Calculated properties

Formula	Symmetry	Case	Functional	Calculated smallest direct gap [eV]	experiment
(001) Pb3SSe2 surface	No. 71	19.2 Å film	HSE06	0.779	-
Sc2O3	R-3c	-	PBEsol	4.205	Sc2O3 (Ia-3): band gap 5.7 eV
hafnium oxide (HfO2)	-	slab model of the (100) surface, about 12 Å thick, with Se for the outermost O	HSE06@PBE	1.387	-
BAs	No. 194	2D form, 1 layer	HSE06	1.186	bulk BAs (F-43m): smallest direct gap 4.12 eV (298 K, ellipsometry)